Simulation summary

MACE-MPA-0 (machine-learned potential) predicts that Ir2CoMn3Ge6 in Cmmm has a θD^el of 370.1 K.

PBE+D3(BJ) gives a gallium atom occupying an antimony lattice site (Ga_Sb) (site 2 of 2) in Au3Sb4Sn2 in P-3m1 (25% Ga substitution) an electronic DOS in a window of about ±0.4 eV centered on the Fermi energy of 0.380 states/eV per atom.